Simulation summary

Crystal & Case & Theory & Remark & Length of the O–Si bond [Å] & r(H···A) as hydrogen-bond acceptor from O–H [Å] \\
\hline
OH-terminated amorphous SiO₂ (4.1 OH nm⁻²) & surface O atom (bonded to Si; accepting an H bond from O; 0.7 Å below the adsorbate-free surface's top heavy atom) beside intact adsorbed OH, θ = 0.69 nm⁻² & r2SCAN+rVV10 & one small patch, and a learned potential made the glass; the surface is metastable, as it has a lower form; a bond of the surface opens & 1.65 & 1.80 \\